Computed values

Calculations on Zn2HfSnO6 [P21/c] with DFT (PBEsol) yield a mean electron mass of 0.27 m_e.